PET-OMAD-S (machine-learned potential) run on Mg3Cu2P2S (space group P4/mmm) (remark: without LO-TO splitting) finished: ω_max(Γ) = 359 cm^-1
TPSS run on SrZrO2 (space group R3m) (remark: doubtful: it includes the strain energy of another functional's geometry) finished: E_f = -2.45 eV/atom
DFT-PBEsol run on BiSbTe3, isolated sheet, +3% biaxial strain in its plane finished: average nearest-neighbor distance = 3.062 Å, vertical height h between the lowest and highest atoms = 7.192 Å, minimum first-shell coordination distance d_min of Bi = 3.059 Å, longest Bi–neighbour distance in the first coordination sphere = 3.239 Å
WC run on ordered Mg0.5Zn0.5O (space group P-4m2, tetragonal), -2.4% biaxial strain in the (110) plane finished: calculated band gap E_g = 1.79 eV; vs experiment: Mg0.5Zn0.5O (alloy): band gap = 4.5 eV (film)
DFT-PBEsol run on TiIn3O6 (space group R3), +1.2% uniaxial strain along [11-20] finished: electronic DOS in a window of about ±0.2 eV centered on the Fermi energy = 0.319 states/eV per atom, DOS spin polarization near E_F = 36.51 %, largest local spin magnetic moment μ_spin = 0.226 μB, strain energy = 0.931 meV per atom, σ_uniaxial (tensile > 0) = 2.002 GPa
PBE+D3(BJ) run on ordered WS0.5Se1.5 (space group Pmn21, orthorhombic) finished: longest W–neighbour distance in the first coordination sphere = 2.539 Å
DFT-PBEsol run on CsInCl4 (space group P42/nmc), -0.75% biaxial strain in the (001) plane finished: electron band mass = 0.58 mₑ
rev-vdW-DF2 run on GeBi2Sb2Te7 (space group P-3m1), +0.5% biaxial strain in the (0001) plane finished: strain energy = 0.287 meV per atom, avg. in-plane stress (+ = tension) = 0.336 GPa
PBE0@PBE run on NaCl-type CsCl, on the lattice of CsBr finished: calculated minimum direct energy gap = 6.708 eV; vs experiment: unstrained CsCl (Pm-3m): band gap = 8.1 eV
DFT-PBE run on HfSiC2 (space group P63mc, hexagonal) (remark: without LO-TO splitting) finished: ω_max(Γ) = 828 cm^-1
DFT-r2SCAN run on CdSnZnO3 (space group Pmm2, orthorhombic) finished: calculated minimum direct energy gap = 1.040 eV
DFT (LDA) run on YInGa2O6 (space group R3, rhombohedral) finished: electron band mass = 0.28 mₑ
DFT (LDA) run on InSe, isolated sheet (remark: without LO-TO splitting) finished: ω_max(Γ) = 235 cm^-1
DFT-PBEsol run on WC-type MoP, +1.2% biaxial strain in the (0001) plane finished: electronic DOS in a window of about ±0.2 eV centered on the Fermi energy = 0.415 states/eV per atom, ⟨v_F⟩ = 5.938 10⁵ m/s, strain energy = 4.767 meV per atom, avg. in-plane stress (+ = tension) = 4.574 GPa
DFT-PBEsol run on ordered In0.5Ga0.5P0.75Sb0.25 (space group Amm2, orthorhombic) (remark: doubtful) finished: Debye temperature from elastic wave velocities = 298.3 K
optB88-vdW run on trigonal Ge2Sb2Te5, -1% uniaxial strain along [11-20] finished: electron band mass = 0.11 mₑ
SevenNet-0 (machine-learned potential) run on TiSiO4 (space group F-43m, cubic), started as F-43m finished: K_0 = 118 GPa
AM05 run on W (space group Fm-3m) (remark: doubtful: the cell is unstable against strain in DFT) finished: c11 = 82.16 GPa, c12 = 419.1 GPa, c44 = -137.6 GPa
DFT (LDA) run on alpha-Sn (space group Fd-3m, cubic) (remark: doubtful) finished: mass density = 5.810 g cm⁻³; vs experiment: density = 5.75 g/cm³ (grey, diamond, 298 K)
DFT-r2SCAN run on ordered Si0.5Ge0.5 (space group I-4m2, tetragonal) finished: electronic DOS in a window of about ±0.2 eV centered on the Fermi energy = 0.339 states/eV per atom, ⟨v_F⟩ = 13.71 10⁵ m/s
DFT-PBE run on Co3PtPd8Ni4 (space group R3m, rhombohedral), at 16 GPa finished: magnetization M = 0.67 μB per atom
DFT-PBEsol run on Si2GeO6 (space group C222, orthorhombic), +1.6% biaxial strain in the (001) plane (remark: doubtful) finished: hole effective mass (harmonic mean over directions) = 2.801 mₑ
DFT-PBEsol run on V2O5 (space group I4/mmm, tetragonal) finished: mass density = 2.854 g cm⁻³, average nearest-neighbor distance = 1.772 Å, lattice constant a = 4.924 Å, cell parameter along the c axis = 8.730 Å, average distance from the V site to its 5 nearest neighbors = 1.785 Å; vs experiment: V2O5 (shcherbinaite, Pmmn): density = 3.36 g/cm³ (synthetic)
DFT-PBE run on LaCoAl2 (space group Cmmm, orthorhombic) finished: E_f = -0.40 eV/atom